Calculated properties

polar orthorhombic (Pca21) Hf0.5Zr0.5O2 with Al on 6.25% of the cation sites and W on 3.12% of the cation sites, stress-free, one quasi-random Zr15Hf14Al2WO64 cell, uniform polarization reversal with oxygen crossing the cation planes, through Pbcm; HSE06 on r²SCAN+rVV10 geometries (remark: not checked against measurements); switching barrier: 183.3 meV per formula unit
dissociation of adsorbed H2 into 2 adsorbed H on Ru(10-15) precovered with 1.8 2,4-dimethylpentadienyl per nm², 1.69 nm² cell, dmpd: 2,4-dimethylpentadienyl; harmonic transition-state theory on r²SCAN+rVV10//rev-vdW-DF2 (remark: the same calculation in rev-vdW-DF2 missed its lab check on clean surfaces' barriers; any barrier to entering the layer is left out); log10 of the reaction probability per collision from the gas (300 °C, if the layer doesn't block it): 0.0
Mo self-diffusion along the coincidence interface of Mo(110) with two sheets of graphene, lattice-matched at 16:22 surface cells with a 6.2° twist, mismatch strain of -0.1% and -2.6% taken up by graphene; RPBE+D4 (remark: the same calculation in r2SCAN missed its lab check; an idealized interface; its electronic state is unsure; its dispersion energy is unsure); formation energy of the Mo vacancy: 1.43 eV; formation energy of the Mo self-interstitial: 3.09 eV
gaseous W(OMe)2, name: dimethoxotungsten; binary-encounter-Bethe (BEB) theory on G0W0 levels//ωB97X-D3(BJ) (remark: not checked against measurements; a ground state's spin is unsure); electron-impact ionization rate coefficient (Maxwellian electrons, kT = 2 eV): 2e-15 m³/s; electron-impact ionization rate coefficient (Maxwellian electrons, kT = 3 eV): 8.9e-15 m³/s; electron-impact ionization rate coefficient (Maxwellian electrons, kT = 5 eV): 3.7e-14 m³/s; electron-impact ionization rate coefficient (Maxwellian electrons, kT = 10 eV): 1.4e-13 m³/s